First-principles data

| formula | system | functional | MBO(Rh–H) for the longer additional inter-reactant bond | total Hirshfeld charge of the reactant 1 fragment [e] |
|---|---|---|---|---|
| prereaction complex for the ligand exchange RhCl(CO)2(g) + Zn(C2H5)2(g) → Rh(C2H5)(CO)2(g) + Zn(C2H5)Cl(g) | multiplicity: singlet | ωB97X-D3(BJ) | 0.16 | 0.05 |